Ca6RuO8 [#225] | r2SCAN | Ru quadrupolar coupling constant C_Q (absolute value): 190 MHz | highest nuclear quadrupole resonance frequency of ruthenium: 57.1 MHz
Mg8Pt2Ge [#12] | r2SCAN | bandwidth of hyperbolic dispersion: 0.00 eV | absorptive part ε_2 of the interband dielectric function averaged from 800 to 2500 nm: 42